When the band of the O-H stretch of hydrogen-bonded OH bonded to Si (one mode per cell) at the reacting site before the step O-Ru(C5H5)* + H2O + H2O → O-Ru(OH)* + CpH + H2O (earlier: RuCp2 binds at O-H and loses Cp as CpH) on α-cristobalite SiO$_{2}$(101) surface with 4.9 single silanol groups per nm² (slab model with a cell area of 1.6 nm²) is calculated with rev-vdW-DF2, the bond length averaged over the stretching bonds is 0.990 Å.

When the band of the Si-N stretch of NH2 bonded to Si (2 modes per cell) at the reacting site after the step N-H* + HfCl4 → N-HfCl3* + HCl on 2×1-reconstructed (100) face of silicon with each row consisting of identically oriented NH$_{2}$–Si–Si–H dimers (slab model with a cell area of 1.2 nm²) is calculated with PBEsol (remark: the product may have lower forms), the bond length averaged over the stretching bonds is 1.753 Å.

When the band of the antisymmetric N-H stretch of NH2 bonded to Hf (the higher in wavenumber of 2 such; one mode per cell) at the reacting site after the step N-HfCl2(NH2)* + NH3 → N-HfCl(NH2)2* + HCl (earlier: HfCl4 binds at N-H and loses Cl as HCl, then NH3 replaces the grafted group's Cl with NH2, releasing HCl) on β-Si3N4(0001) with 6.0 NH2 and 6.0 NH per nm² (1.5 nm² cell) is calculated with PBEsol (remark: the product may have lower forms), the bond length averaged over the stretching bonds is 1.023 Å.

When the band of the O-H stretch of weakly hydrogen-bonded OH bonded to two Zn (one mode per cell) at the reacting site after the step O-H* + O-AlCl2* → (O)2AlCl* + HCl (earlier: AlCl3 monomer binds at O-H and loses Cl as HCl) on a-InGaZnO$_{4}$ (6.9 OH/nm²) (slab model with a cell area of 1.2 nm²) is calculated with r2SCAN+rVV10 (remark: one small patch, and a learned potential made the glass; other bonds also changed, which the equation doesn't show; the product may have lower forms), the bond length averaged over the stretching bonds is 0.971 Å, the bond-parallel Cartesian force constant k$_{∥}$ between the two bonded atoms is 45.3 eV/Å² and the H···Cl hydrogen-bond length is 2.31 Å.

We ran rev-vdW-DF2 on the band of the O-H stretch of weakly hydrogen-bonded OH bonded to Hf (2 modes per cell) at the reacting site after the step Mo(CO)6 → Mo(CO)5* + CO on hydroxylated monoclinic HfO$_{2}$($\bar{1}$11) with terminal and bridging OH densities of 2.3 and 2.3 nm⁻² respectively (slab model with a cell area of 1.3 nm²) (remark: the product may have lower forms) and found that its bond length averaged over the stretching bonds is 0.973 Å.